Computed values

Te2SeSO8 in Cm by DFT-PBEsol → mixing enthalpy with respect to Ima2 TeSeO₄ and Ima2 TeSO₄ -0.711 meV per atom